Calculated properties

cubic K3BaNb4O12 (space group Im-3m) | r2SCAN | bulk modulus K: 193 GPa
Mg2BeO3 (space group Pmn21) | r2SCAN | cell volume per atom: 8.6 A^3/atom
monoclinic Al3Si4Sb3 (space group C2) | r2SCAN+rVV10 | net magnetization: 0.00 μ_B/atom
monoclinic BiMnRhSe4 (space group P2/c) | r2SCAN+rVV10 | cell volume per atom: 22.5 A^3/atom
rhombohedral Mn5Rh4Pt (space group R-3m) | r2SCAN | elastic shear modulus: 79 GPa | E-modulus: 207 GPa
tetragonal Ta2RuAu (space group P4/mmm) | r2SCAN | cell volume per atom: 16.7 A^3/atom
monoclinic ScSn2SbS6 (space group P21), (031) face | r2SCAN+rVV10 | surface energy per unit area: 0.33 J/m²
orthorhombic Li2BaGe (space group Pmmn) | r2SCAN | formation energy from the elements: -0.48 eV per atom
monoclinic VWSi2 (space group P2/m) | r2SCAN (remark: the magnetic order is undecided) | net magnetization: 0.00 μ_B/atom
orthorhombic CuRuO3 (space group Pmmm) | r2SCAN | density: 5.18 g/cm³ | E_hull (compound itself excluded from the hull): 208 meV per atom | cohesive energy: 4.56 eV per atom | DOS(E_F): 0.35 per eV per atom
orthorhombic InSn3Sb (space group Imma), (015) face | r2SCAN+rVV10 | surface energy per unit area: 0.59 J/m²
orthorhombic CoInSn2 (space group Cmcm), without spin polarization | r2SCAN | density: 8.06 g/cm³ | cohesive energy: 3.37 eV per atom | DOS(E_F): 0.467 per eV per atom